Simulation summary

Crystal & Case & Theory & Remark & Log10 of the rate constant of crossing the barrier in s⁻¹ (from the adsorbed state, 300 °C) & Log10 of the rate constant of crossing the barrier in s⁻¹ (from the adsorbed state, 400 °C) \\
\hline
H-covered Si(100)-(2×1) at 1 ML (one H per dimer atom) & reaction Si-H* + Si(nPr)Cl3 → Si-Si(nPr)Cl2* + HCl (ligand exchange on a hydrogen-ended surface), 1.18 nm² surface cell & transition-state theory on ωB97M-V//r2SCAN+rVV10 & not checked against measurements; another reaction may be faster & -4.7 & -2.1 \\